PH2* dissociation to PH* + H* at the (0001) surface of ruthenium by r2SCAN+rVV10//rev-vdW-DF2 (remark: not checked against measurements) => Δ_rE for separately adsorbed species -0.76 eV
the reaction N(CH3)2* + CH3OH* → HN(CH3)2* + CH3O* on Mo(110) by optB88-vdW//rev-vdW-DF2 (remark: not checked against measurements) => Δ_rE for separately adsorbed species -0.87 eV